Computed values

the gas-phase dissociative electron attachment e⁻ + SnHMe → SnMe⁻ + H was studied in CCSD(T)//ωB97X-D3(BJ) (remark: not checked against measurements), where its reaction threshold energy from thermochemistry at 0 K equals 1.67 eV. Within transition-state theory on optB88-vdW//r2SCAN+rVV10, Mo(CO)6 adsorbed on a full inhibitor layer of ethanethiol (bound by EtSH → C2H5S* + ½ H2; 5.9 per nm²) on clean molybdenum (110) surface (1.54 nm² cell, gas at 10 Pa) (remark: not checked against measurements; with estimated vibrations) is found to have a log10(equilibrium coverage) of the molecularly adsorbed species at 250 °C, as a fraction of sites and with reactions neglected of -7.9. acetic acid adsorbed on 4H-SiC(0001), with one OH on each top Si atom (coverage 1.02 per nm², intact) was studied in ωB97M-V//r2SCAN+rVV10 (remark: not checked against measurements; an idealized termination), where its adsorbate binding energy Eb (more negative = stronger binding) equals -0.61 eV. Within PBEsol, perovskite SrSnO3 ((001) film at +2% biaxial strain, space group Pnma) (remark: not checked against measurements) is found to have a lowest zone-center optical phonon frequency of the 20-atom cell without LO-TO splitting of 86 cm⁻¹ and a max. optical phonon freq. at Γ (20-atom cell, no NAC) of 688 cm⁻¹. Within r2SCAN+rVV10, Pd_6/GaN(101̄0) (clean surface) (unreacted with the surface) (remark: this method missed its lab check; a larger cell may hold a lower, longer shape) is found to have an energy of the heaped or upright form less the flat-lying form of 0.12 eV. Within DD-RSH-CAM, nitrogen in an interstitial position (Nᵢ) in rhombohedral TiZrPb₂O₆ in R3m (remark: a lower state may be missing; this method missed its lab check on levels) is found to have a zero-phonon line (ZPL) for electron capture at q = 0 of 2.26 eV, a structural relaxation energy after a defect of charge 0 captures an electron of 1.16 eV, a mean phonon energy Eph for capture of an electron by the 0 charge state of 74 meV, a classical barrier for electron capture by multiphonon emission at a center of charge 0 of 0.26 eV, a luminescence band maximum for radiative capture of an electron by the defect with charge 0 of 1.10 eV and a 300 K emission peak width (FWHM) for capture of a CBM electron by the 0 charge state of 0.73 eV. Within HSE06 ΔSCF, an N atom (bonded to 1 H at 1.02 Å and 3 Ga at 1.96 to 1.98 Å; 1.0 Å into the Al0.25Ga0.75N from the interface at the N face (000-1) of Al0.25Ga0.75N) in a stack of Al₂O₃ on (0001)-oriented Al₀.₂₅Ga₀.₇₅N (remark: atoms' shifts narrowly missed their lab check; one small model of the interface; the glass has partly ordered) is found to have a N 1s core-electron binding energy shift (ΔCEBE), with the Al₀.₂₅Ga₀.₇₅N interior average set to zero of 1.02 eV. Within r2SCAN+rVV10, N-doped m-ZrO₂ (P21/c), 3.12% of anion sites substituted, with 1.56% compensating O vacancies (stress-free, Zr32O61N2 cell) is found to have a Born effective charge Z* of Zr (average) of 5.27 e, a Born effective charge Z* of N (average) of -3.22 e and a Born effective charge Z* of O (average) of -2.66 e. initially bare rutile TiO2(110), after replacing 2.6 O per nm² by 2 F each (1.15 nm² cell) was studied in r2SCAN+rVV10 (remark: sensitive to the slab's thickness), where its broken backbonds per supercell equals 0.0. Within PBEsol on HSE06 geometries, the vacancy–tellurium complex (Va_Si–Te_Si) in diamond cubic Si in Fd3̄m (charge -1, spin 1/2, about Cs symmetry) is found to have a net spin magnetization summed over all Si sites of 0.98 electrons and a net spin magnetization summed over all Te sites of 0.02 electrons. the HF-aided reaction of liquid water with SiH(SiH₃)₂-F (a cluster model of silicon after a halogen etch) that breaks the Si-F bond (3 further explicit waters, etchant at 1 mol/L, direct path with no adduct) was studied in ωB97M-V/SMD//B3LYP-D4 (remark: this method missed its lab check), where its relative Gibbs energy of the pre-reactive complex (25 °C, separated reactants as zero) equals 26.7 kJ mol⁻¹, its Gibbs free energy of the transition state (Si–O formation, Si–F cleavage, 5 H transfers) relative to the separated reactants at 25 °C equals 67.2 kJ mol⁻¹ and its Gibbs free energy of the product complex relative to the separated reactants at 25 °C equals 49.7 kJ mol⁻¹. Within HSE06, an O vacancy with added NH near the interface of amorphous Al2O3 on amorphous InGaZnO4 (0.2 Å into the amorphous InGaZnO4 from interface 1) (remark: one site in one model; a lower structure may be missing; not checked against measurements) is found to have a BE w.r.t. free NH radical (EF at amorphous InGaZnO₄ CB minimum, positive = bound) of 4.25 eV.